DFT results

* Nb–Ge–Ti–O glass (13.7 at.% Nb, 12.1 at.% Ge, 5.3 at.% Ti and 68.9 at.% O): r2SCAN+rVV10 (remark: a learned potential made the glass) density 3.964 g/cm³, Young's modulus 65.4 GPa, mean coordination of the cations 5.01, mean bond length 1.879 Å, formation energy -2.48 eV/atom
* Si–B–La–O glass (18.5 at.% Si, 12.3 at.% B, 5.4 at.% La and 63.7 at.% O): r2SCAN meta-GGA (remark: a learned potential made the glass) static dielectric constant 6.31
* Si–Ca–Al–O glass (15.4 at.% Si, 13.5 at.% Ca, 10.7 at.% Al and 60.4 at.% O): r2SCAN with HSE06's shift (remark: a learned potential made the glass) calculated Tauc gap 6.24 eV, refractive index at 633 nm 1.630
* amorphous Ge48Te29Se23: r2SCAN with HSE06's shift (remark: a learned potential made the glass) refractive index at 1550 nm 4.260
* amorphous Hf77Al12La11 oxynitride with 24% N: r2SCAN with HSE06's shift (remark: a learned potential made the glass) calculated Tauc gap 3.94 eV, refractive index at 633 nm 2.232
* SiSeS glass (atomic ratio Si:Se:S = 12:46:42): r2SCAN meta-GGA (remark: a learned potential made the glass) static dielectric constant 5.76
* Ge–Bi–Ti–O glass (20.7 at.% Ge, 10.5 at.% Bi, 3.9 at.% Ti and 64.9 at.% O): r2SCAN with HSE06's shift (remark: a learned potential made the glass) calculated Tauc gap 4.20 eV, refractive index at 633 nm 1.994
* Zr–La–Ba–Ge–O glass (15 at.% Zr, 14.3 at.% La, 5.6 at.% Ba, 2.6 at.% Ge and 62.4 at.% O): r2SCAN+rVV10 (remark: a learned potential made the glass) density 5.627 g/cm³, Young's modulus 90.2 GPa, mean coordination of the cations 6.30, mean bond length 2.353 Å, formation energy -3.50 eV/atom
* Si–P–Mg–K–O glass (26 at.% Si, 3.8 at.% P, 2.8 at.% Mg, 2.1 at.% K and 65.3 at.% O): r2SCAN with HSE06's shift (remark: a learned potential made the glass) calculated Tauc gap 7.23 eV, refractive index at 633 nm 1.473
* Ti–Al–La–O glass (22.4 at.% Ti, 8.5 at.% Al, 4.6 at.% La and 64.5 at.% O): r2SCAN+rVV10 (remark: a learned potential made the glass) density 4.221 g/cm³, Young's modulus 126 GPa, mean coordination of the cations 5.75, mean bond length 2.026 Å, formation energy -3.37 eV/atom
* amorphous Si39Sb10Te51: r2SCAN+rVV10 (remark: a learned potential made the glass) density 4.398 g/cm³, Young's modulus 23.2 GPa, mean coordination 2.88, mean bond length 2.548 Å, formation energy 0.0476 eV/atom
* La–Si–Zr–O glass (24.7 at.% La, 7.1 at.% Si, 5.6 at.% Zr and 62.5 at.% O): r2SCAN+rVV10 (remark: a learned potential made the glass) density 5.554 g/cm³, Young's modulus 83.6 GPa, mean coordination of the cations 6.34, mean bond length 2.340 Å, formation energy -3.62 eV/atom